Within r2SCAN, Ta2Be17 (space group No. 166) (DFT-r2SCAN optimised crystal structure) is found to have a Fermi velocity averaged over the Fermi surface of 6.39 ×10⁵ m/s.
The reaction WCl5 → WCl4* + Cl* at a full inhibitor layer of acetic acid (bound by AcOH → C2H3O2* + ½ H2; 5.6 per nm²) on bare (100) face of TiN (simulation cell cross-section 1.78 nm²) was studied in r2SCAN+rVV10 (remark: not checked against measurements; a higher saddle may lie on the way), where its transition-state energy referenced to the reactants at infinite separation equals 1.41 eV and its ETS(inhibited) − ETS(uninhibited), each at its best site equals 6.30 eV.
Ir on Si's site in α-quartz SiO2 (space group P3221) (net spin 0 μB at charge +1 and 1 μB at charge 0, in a metastable form at charge 0) was studied in r2SCAN (remark: this method missed its lab check), where its (0/1+) defect level above the top of the valence band equals 1.82 eV and its (0/1+) defect level below the bottom of the conduction band equals 4.79 eV.
Within PBEsol on r2SCAN geometries, vacancy-mediated Pd diffusion in titanium disilicide (space group No. 70) (on the Si sublattice, in a pair with one Si vacancy, cell setting with a < b < c) (remark: not checked against measurements; an upper bound; activation energies built on it missed their lab check) is found to have an Em in the (001) plane of 1.15 eV, an upper limit on the migration energy for diffusion in all three dimensions of 1.21 eV and an E_saddle,max (solute hops) − E_min (solute–vacancy pair) of 1.00 eV.
Within r2SCAN+rVV10//rev-vdW-DF2, MoOBr2(a) → MoOBr(a) + Br(a) on the Mo(110) facet (remark: the same calculation in rev-vdW-DF2 missed its lab check) is found to have a barrier height from the adsorbed reactant to the transition state of 0.18 eV.
C49 zirconium disilicide (J ⟂ [001] within the (110) surface plane, single crystal, Fuchs-Sondheimer-type diffuse surfaces with p = 0) was studied in r2SCAN + a Boltzmann size-effect model (remark: not checked against measurements; its bulk resistivity comes from a calculation that missed its lab check), where its electrical resistivity at T = 295 K for a square cross-section interconnect line with 5 nm width equals 118 μΩ-cm, its electrical resistivity at T = 295 K for a square cross-section interconnect line with 10 nm width equals 75.6 μΩ-cm and its electrical resistivity at T = 295 K for a square cross-section interconnect line with 20 nm width equals 53.6 μΩ-cm.
Vacancy-mediated Mg diffusion in cobalt disilicide (space group No. 225) (at a Si lattice site with a paired Si vacancy, rich limits bounded by the pure elements or by spontaneously forming vacancies, no competing compounds included) was studied in RPBE on r2SCAN geometries (remark: the same calculation in r2SCAN missed its lab check; an upper bound; diffusion in real samples may be far faster), where its activation energy of diffusion with equilibrium vacancies, Co-rich equals 2.76 eV and its activation energy of diffusion with equilibrium vacancies, Si-rich equals 3.38 eV.
tetragonal HfO2 in P42/nmc with La at 6.25% and Ce at 3.12% of the cation sites and O vacancies at 1.56% of the O sites for charge neutrality (zero external stress, random alloy modelled by one Hf29La2CeO63 SQS) was studied in r2SCAN+rVV10 (remark: not checked against measurements; the tetragonal cell is distorted, and is tetragonal only on average), where its min(apc, bpc, cpc) equals 5.111 angstrom, its intermediate pseudocubic lattice parameter equals 5.133 angstrom and its longest pseudocubic lattice parameter equals 5.159 angstrom.
Within harmonic transition-state theory on rev-vdW-DF2, the reaction Co(acac)2* + H* → Co(acac)* + Hacac* on Co(0001) (Hacac: acetylacetone (enol), acac: acetylacetonate) (remark: this method missed its lab check on barriers; only an estimate, as no saddle converged) is found to have a log10 of the forward rate constant in site⁻¹ s⁻¹ at 200 °C and unit coverages of -3.3, a log10 of the forward rate constant in site⁻¹ s⁻¹ at 300 °C and unit coverages of -0.1, a log10 of the forward rate constant in site⁻¹ s⁻¹ at 400 °C and unit coverages of 2.2 and a log10 of the reverse rate coefficient in s⁻¹ per surface site at 300 °C, for unit coverages of the reacting species of 6.8.
aniline adsorbed on fluorinated monoclinic HfO2(-111), with 18.3 F per nm² (molecular adsorption, coverage 0.76 nm⁻²) was studied in r2SCAN+rVV10 (remark: the surface is metastable, as it has a lower form; a bond of the surface opens), where its adsorption-induced deformation energy of the surface equals 1.17 eV, its ΔE_def of the adsorbate equals 0.09 eV, its interaction energy between the deformed adsorbate and the deformed surface equals -2.83 eV and its nonlocal correlation contribution to the adsorption energy (dispersion) equals -0.33 eV.
Within r2SCAN-D4/SMD//B3LYP-D4, Si–O bond cleavage in Si(OH)F2-OSi(OH)3 (a cluster model of SiO2) by OH⁻ in aqueous solution (1 M etchant, 3 more waters treated explicitly, associative channel) (remark: this method missed its lab check) is found to have a ΔG‡ at 25 °C (maximum rise in G from the reactants or any prior minimum) of 51.8 kJ/mol and a log10 of the per-bond transition state theory rate in s⁻¹ at 25 °C in 1 M etchant of 3.7.
Within LC-ωPBE-D3(BJ)/SMD//B3LYP-D4, Ge–Si bond cleavage in GeH2(SiH3)-SiH3 (a cluster model of SiGe) by NH2O⁻ in aqueous solution (with 3 extra water molecules treated explicitly, 1 mol L⁻¹ etchant, direct pathway involving no adduct) (remark: this method missed its lab check; ωB97M-V's barriers for Ge and SiGe are far above those from measured etch rates) is found to have a ΔG‡ at 25 °C (maximum rise in G from the reactants or any prior minimum) of 141.0 kJ/mol and a log10 of the per-bond transition state theory rate in s⁻¹ at 25 °C in 1 M etchant of -11.9.